Calculated properties

According to r²SCAN, Gd(OH)S in #11 has an E_f of -2.23 eV atom⁻¹. At the r²SCAN level, intermetallic ScAgAl in #187 shows an E_f of -0.39 eV atom⁻¹. According to r²SCAN, CoRhGa2 in P4/mmm has an E_f of -0.45 eV atom⁻¹. At the r²SCAN level, the francium niobium fluoride Fr3NbF7 in #8 shows an E_f of -3.12 eV atom⁻¹.